## β-Si3N4(0001) (6.0 NH2/nm², 6.0 NH/nm²), surface N atom (bonded to 2 H and Si, and to Hf of the adsorbate; donating an H bond to N; level with the adsorbate-free surface's top heavy atom) beside intact adsorbed HfCl4, coverage 0.67 per nm²
HSE06 ΔSCF on r2SCAN+rVV10 geometries results
remark: its lab check passed, but had no case like this
nitrogen 1s ionisation energy referred to the adsorbate-free surface's vacuum level after calibration against a single measured line: 402.77 eV
N 1s binding energy shift relative to the substrate peak: 2.33 eV

## OH-terminated α-cristobalite SiO2(101) bearing 4.9 single Si–OH groups per square nanometer, N atom (in a molecule with no bond to the surface; bonded to H, C and N; donating an H bond to O) of intact adsorbed 1,2,4-triazole, coverage 0.61 per nm²
PBEsol ΔSCF on r2SCAN+rVV10 geometries results
remark: its lab check passed, but had no case like this
nitrogen 1s ionisation energy referred to the adsorbate-free surface's vacuum level after calibration against a single measured line: 407.59 eV